First-principles data

DFT (r2SCAN) run on strontium manganese palladium arsenide (SrMnPdAs2) (P4/mmm, No. 123) finished: density = 6.22 g/cm³, energy above competing phases = 39 meV/atom, cohesive energy = 3.82 eV/atom, states at Fermi level = 0.25 per eV per atom
DFT (r2SCAN) run on Li5Tm3Mg2N6 (C2/m) finished: energy of formation = -1.14 eV per atom
DFT (r2SCAN) run on Sr2MnTaO6 (I4/m) finished: density = 6.75 g/cm³, energy above competing phases = -30 meV/atom, cohesive energy = 6.23 eV/atom
DFT (r2SCAN) run on erbium titanium rhenium silicide (Er2Ti2ReSi3) (I4/m, No. 87) finished: density = 8.27 g/cm³, states at Fermi level = 0.401 per eV per atom
DFT (r2SCAN) run on intermetallic MnPd2Sn3 (P-4m2, No. 115) finished: density = 8.11 g/cm³, energy above competing phases = -4 meV/atom, cohesive energy = 3.89 eV/atom, states at Fermi level = 0.33 per eV per atom
DFT (r2SCAN) run on EuCr2B6 (Immm) finished: shear modulus = 184 GPa, Young's modulus = 429 GPa
DFT-PBE run on niobium nickel boride (NbNi2B2) (C2/m, No. 12) finished: net moment = 0.00 μB per atom
optB86b-vdW run on BiBO3 (R3m, No. 160) finished: energy of formation = -1.94 eV per atom